Calculated properties

Calculations on the fourth transition state in the aqueous cleavage of the Si-N bond of Si(OSiH3)(NH2)2-NHSiH3 (a cluster model of silicon oxynitride) by HF with H3PO4 (3 further explicit waters, etchant at 1 mol/L, its parts already together, associative path; at this point: 2 H transfers) with ωB97M-V/SMD//B3LYP-D4 yield a Wiberg bond order (WBO) of the silicon–nitrogen bond to the leaving group of 0.59, a partial charge on the central Si from IAO population analysis of 1.79 e and a net atomic charge of the leaving N from IAO population analysis of -1.08 e.
With PBEsol at r²SCAN's lattice, we obtain for Sr(Hf)-N(O) in o-hafnium(IV) oxide [Pca21, orthorhombic] (charge state +2, 3-fold coordinated O site, C1 symmetry) an interatomic distance d_N–O from the defect N, averaged over 2 adjacent O atoms of 1.355 Å.
With r²SCAN+rVV10, we obtain for the band of the O-H stretch of OH bonded to Y (one mode per cell) at the reacting site before the step Y-O-H* + HfCl4 → Y-O-HfCl3* + HCl (earlier: YCp3 binds at O-H and loses Cp as CpH, then H2O replaces the grafted group's Cp with OH, releasing CpH (twice)) on α-cristobalite SiO2(101) with a single-silanol density of 4.9 nm⁻² (1.6 nm² surface cell) (remark: such values missed their lab check in r2SCAN+rVV10; one OH had gained or lost an atom beforehand, which the equation doesn't show; noisy force constants) a harmonic vibrational frequency of 3922 cm^-1, a band position with Morse anharmonic correction of 3736 cm^-1 and a ν̃_harm with H replaced by ²H of 2858 cm^-1.
With PBE0-D3(BJ)/SMD//B3LYP-D4, we obtain for the aqueous-phase OH⁻ + Ge(OGeH3)2(GeH3)-GeH3 step cleaving the Ge-Ge bond (cluster representation of germanium with native oxide) (1 M etchant, 3 more waters treated explicitly, associative channel) (remark: this method missed its lab check; ωB97M-V's barriers for Ge and SiGe are far above those from measured etch rates) a Gibbs free energy barrier at 25 °C (largest rise from the reactants or any preceding minimum) of 71.8 kJ mol⁻¹ and a log10(k_Eyring/s⁻¹) per bond at 25 °C with 1 mol/L etchant of 0.2.